Calculated properties

According to optB88-vdW//rev-vdW-DF2, H2O2* dissociation to OOH* and H* on the Ir(111) surface at a Cp precoverage of 1.9 nm⁻² (lateral cell area: 1.61 nm²) (remark: the same calculation in rev-vdW-DF2 missed its lab check on clean surfaces' barriers; the layer has a lower arrangement that the search missed; any barrier to entering the layer is left out) has a transition-state level on the energy profile, with the gas-phase reactant as zero of -0.29 eV.
At the RPBE//rev-vdW-DF2 level, (CH3)2NNH2* → N(CH3)2* + NH2* on the Mo(110) surface with 2.3 (EtCp) nm⁻² preadsorbed (lateral cell area: 1.75 nm²) (remark: any barrier to entering the layer is left out) shows a transition-state level on the energy profile, with the gas-phase reactant as zero of 1.26 eV.
At the RPBE//rev-vdW-DF2 level, the reaction Rh(C2H4)2(acac)* → Rh(C2H4)(acac)* + C2H4* on Rh(111) precovered with 23.5 B per nm² (1.57 nm² cell, acac: acetylacetonate) (remark: the layer has a lower arrangement that the search missed; the surface itself rearranges; the search may have missed a lower arrangement of the layer) shows a transition-state level on the energy profile, with the gas-phase reactant as zero of 0.22 eV.
At the optB88-vdW//rev-vdW-DF2 level, the reaction N2H4* → NH2NH* + H* on Ru(10-15) precovered with 1.2 chd per nm² (1.69 nm² cell, chd: 1,3-cyclohexadiene) (remark: the same calculation in rev-vdW-DF2 missed its lab check on clean surfaces' barriers; any barrier to entering the layer is left out) shows a transition-state level on the energy profile, with the gas-phase reactant as zero of -0.83 eV.
According to RPBE//rev-vdW-DF2, the reaction Cu(Me-amd)* → Cu(CH3NC(CH3)NCH2)* + H* on Al-terminated θ-CuAl2(001) precovered with 21.9 Cu per nm² (1.46 nm² cell, Me-amd: N,N'-dimethylacetamidinate) (remark: the layer has a lower arrangement that the search missed; the surface itself rearranges; counts from the reactant's rearranged layer; the top may be too high, as its layer is in a higher form than the reactant's; the layer is metastable) has a transition-state level on the energy profile, with the gas-phase reactant as zero of -1.25 eV.